DFT results

PET-OMat-S (machine-learned potential) gives tetragonal Ca<sub>2</sub>MgNSb in P4/mmm, no. 123 an enthalpy of formation of -0.95 eV/atom.